Compound & Space group & Method & −ε1/ε2 at 800 nm & R at 800 nm [%] & Polarization-dependent reflectance difference (800 nm) [points] \\
\hline
PbTe2 & I4/mcm & r2SCAN+rVV10 & 0.00 & 44 & 10 \\